First-principles data

LuO2 [C2/m] by HSE06 -> theoretical band gap 6.0 eV
LaIrH6 [R-3m], -1.2% biaxial strain in the (11-20) plane by HSE06 -> theoretical band gap 3.4 eV
monoclinic Cd₄Hg₂SSe₄Te [Cm] by HSE12 -> theoretical band gap 1.0 eV
rhombohedral ordered Mg₀.₈Zn₀.₂O [R3̄m], biaxially strained by +0.8% in the (0001) plane by HSE06 -> theoretical band gap 5.2 eV
rhombohedral O₁₂Sb₆W [R3̄] by HSE06 -> theoretical band gap 3.6 eV
hexagonal B₆Ta₂Ti [P6/mmm] by HSE06 -> theoretical band gap 0.0 eV
tetragonal CoGa₂ [P4/mmm], (110) biaxial strain, ε∥ = +2%, ε⊥ = 0 by HSE06 -> theoretical band gap 0.0 eV
L21 GaNi₂Ta by WC -> theoretical band gap 0.0 eV
orthorhombic ordered YIn₀.₅Al₀.₅ [Amm2] by HSE06 -> theoretical band gap 0.0 eV
Rb2AuCuTe2 [P-6m2], on the lattice of K2AuCuTe2 by PBEsol -> theoretical band gap 0.0 eV
tetragonal As₄SiSnZn₂ [I4̄2m], under 1 GPa pressure by PBEsol (remark: doubtful: the gap is so narrow that the bands may be crossed or inverted) -> theoretical band gap 0.1 eV
hexagonal Au₃In₃Pd₂ [P6̄2m] by PBEsol -> theoretical band gap 0.0 eV
monoclinic Ag₂NiPd₅ [P2/m] by HSE06 -> theoretical band gap 0.0 eV
CaMnCl6 [C2] by rVV10 -> theoretical band gap 1.2 eV
cubic Cr₂W [Fd3̄m] by optB86b-vdW -> theoretical band gap 0.0 eV
rhombohedral BaIPb [R3̄m] by LDA -> theoretical band gap 0.0 eV
orthorhombic O₂Si [Ibam], under uniaxial strain of -1.2% in the [100] direction by rMGGAC -> theoretical band gap 7.0 eV; vs experiment: unstrained O2Si (quartz, P3121): band gap 9.0 eV (approximate)
cubic BiLiRuZr [F4̄3m] by MN12-SX -> theoretical band gap 1.2 eV
hexagonal NRuTa₂ [P6̄m2] by HSE06 -> theoretical band gap 0.0 eV
tetragonal InRbS₂ [I4̄m2], keeping the KInS₂ lattice by LMBJ -> theoretical band gap 3.1 eV
trigonal CdS₃TeZn₃ [P3m1], under uniaxial strain of +0.75% in the [11̄00] direction by DD-r2SCANH -> theoretical band gap 1.5 eV
orthorhombic AsGa₂In₃Sb₄ [Imm2] by PBEsol -> theoretical band gap 0.0 eV
hexagonal MoN₂Zn [P6₃/mmc], biaxially strained by +0.5% in the (0001) plane by HSE12 -> theoretical band gap 1.2 eV
tetragonal AgBO₄Si [I4̄] by GW (G₀W₀@PBEsol) -> theoretical band gap 4.9 eV